Simulation summary

crystal; symmetry; case; experimental value; theory; result
Fe4PbSr6O10Br4Cl2; Pmm2; -; -; r²SCAN+U; "theoretical density 4.79 g/cm3; decomposition energy (negative if stable) 43 meV atom⁻¹"
ScHSe; P-6m2; -; -; r2SCAN; "theoretical density 4.98 g/cm3; decomposition energy (negative if stable) -52 meV atom⁻¹; cohesive energy per atom 4.38 eV atom⁻¹"
TiMg4O5; P2/c; -; -; r²SCAN+U; "theoretical density 3.93 g/cm3; decomposition energy (negative if stable) 38 meV atom⁻¹"
Nb6MgO16; P1; NM calculation; -; r2SCAN; "theoretical density 5.05 g/cm3; cohesive energy per atom 6.57 eV atom⁻¹"
Sn4GeSe5; Pnma; -; -; r²SCAN+rVV10; "theoretical density 5.90 g/cm3; decomposition energy (negative if stable) 9 meV atom⁻¹; cohesive energy per atom 3.57 eV atom⁻¹"
Ga2Ca2NaN2F; Cmcm; -; -; r2SCAN; "theoretical density 3.94 g/cm3; decomposition energy (negative if stable) 178 meV atom⁻¹; cohesive energy per atom 3.88 eV atom⁻¹; DOS at the Fermi level 0.12 per eV per atom"
Ba3ScN3; Pnma; -; -; r2SCAN; "theoretical density 5.44 g/cm3; cohesive energy per atom 4.44 eV atom⁻¹"
Dy2Ge6O2Se7; P-3m1; -; -; rev-vdW-DF2; "theoretical density 6.30 g/cm3; decomposition energy (negative if stable) 30 meV atom⁻¹"
In2MnO4; Fd-3m; -; -; r²SCAN+U; "theoretical density 6.25 g/cm3; decomposition energy (negative if stable) -6 meV atom⁻¹"
Zn3Au2; P-3m1; -; -; r²SCAN+rVV10; "theoretical density 11.59 g/cm3; decomposition energy (negative if stable) 21 meV atom⁻¹; cohesive energy per atom 2.72 eV atom⁻¹; DOS at the Fermi level 0.29 per eV per atom"
Bi3SbAs2; P3m1; -; -; r2SCAN; "theoretical density 8.14 g/cm3; decomposition energy (negative if stable) 20 meV atom⁻¹; cohesive energy per atom 2.52 eV atom⁻¹; DOS at the Fermi level 0.031 per eV per atom"
calcite-type GaBO3; R-3c; -; -; r2SCAN; "theoretical density 4.96 g/cm3; decomposition energy (negative if stable) -29 meV atom⁻¹; cohesive energy per atom 5.82 eV atom⁻¹"
suredaite (SnPbS3); -; -; density 6.01 g/cm³ (orthorhombic, calculated from X-ray cell); r²SCAN+rVV10; "theoretical density 5.96 g/cm3; decomposition energy (negative if stable) -17 meV atom⁻¹; cohesive energy per atom 3.76 eV atom⁻¹"
Zn3Mg9N8; P4/mmm; -; -; r2SCAN; "theoretical density 2.72 g/cm3; decomposition energy (negative if stable) 54 meV atom⁻¹; cohesive energy per atom 3.59 eV atom⁻¹"
chalcopyrite CdSiSb2; -; -; -; r2SCAN; "theoretical density 5.26 g/cm3; decomposition energy (negative if stable) 61 meV atom⁻¹; cohesive energy per atom 2.70 eV atom⁻¹"
PtGa4; Im-3m; -; -; r2SCAN; "theoretical density 8.05 g/cm3; decomposition energy (negative if stable) 301 meV atom⁻¹; cohesive energy per atom 3.48 eV atom⁻¹; DOS at the Fermi level 0.49 per eV per atom"
Ni12O13; R-3; -; -; HSE06; "theoretical density 6.52 g/cm3; decomposition energy (negative if stable) 98 meV atom⁻¹"
HgBaCs2SiTe5; Pnma; -; -; r2SCAN; "theoretical density 5.13 g/cm3; cohesive energy per atom 2.93 eV atom⁻¹"
In27Rb8Sb19; P-4; -; -; r²SCAN+rVV10; "theoretical density 5.56 g/cm3; decomposition energy (negative if stable) 6 meV atom⁻¹; cohesive energy per atom 2.75 eV atom⁻¹"
Pb2SnC6N3H24I7Br2; P1; -; -; optB86b-vdW; "theoretical density 3.71 g/cm3; decomposition energy (negative if stable) 48 meV atom⁻¹"
MoVN2; P-6m2; -; -; r2SCAN; "theoretical density 7.80 g/cm3; decomposition energy (negative if stable) 54 meV atom⁻¹; cohesive energy per atom 5.87 eV atom⁻¹; DOS at the Fermi level 0.48 per eV per atom"
Ca2SnSiO4IBr; P-1; -; -; r²SCAN+rVV10; "theoretical density 4.24 g/cm3; cohesive energy per atom 5.26 eV atom⁻¹"
Hf3Na2S6; C2/m; -; -; r2SCAN; "theoretical density 5.54 g/cm3; decomposition energy (negative if stable) 1 meV atom⁻¹; cohesive energy per atom 5.29 eV atom⁻¹; DOS at the Fermi level 0.32 per eV per atom"
Ti2InP; P-6m2; -; -; r2SCAN; "theoretical density 5.45 g/cm3; cohesive energy per atom 4.50 eV atom⁻¹; DOS at the Fermi level 0.602 per eV per atom"